| Compound | Case | Theory | Remark | Ga 2p chemical shift in binding energy, referenced to the average of all Ga sites in the defect-free film [eV] |
|---|---|---|---|---|
| amorphous InGaZnO4 with a low mass density of 5.53 g cm⁻³ | Ga atom (with a share of the trapped electrons; neighbours O at 1.88, 1.92 and 1.95 Å; nearest metal Zn at 2.44 Å; 4.25 Å from the defect) at an O vacancy holding one H (charge -1; as H on metal; the missing O was bonded to 2 In and 1 Zn; nearest metals In at 2.0 Å, In at 2.1 Å, Zn at 2.7 Å, Zn at 3.5 Å and In at 3.6 Å) | HSE06 ΔSCF on r2SCAN geometries | not checked against measurements; a learned potential made the glass; it may ionize in a larger cell; metals trap two of the electrons, and in HSE06 such forms are almost never as stable as charge +1; without the cell's charged background, about 0.2 eV higher per unit of positive charge | -1.08 |
| amorphous Ga2O3 | Ga atom (with a share of the trapped electrons; neighbours O at 1.91, 1.93 and 2.10 Å; nearest metal Ga at 2.48 Å; 3.69 Å from the defect) at interstitial H (charge -1; as a hydroxyl; nearest metals Ga at 2.4 Å, Ga at 2.7 Å, Ga at 3.6 Å, Ga at 3.7 Å and Ga at 3.7 Å) | r2SCAN ΔSCF | not checked against measurements; a learned potential made the glass; metals trap two of the electrons, and in HSE06 such forms are almost never as stable as charge +1; without the cell's charged background, about 0.2 eV higher per unit of positive charge | -0.63 |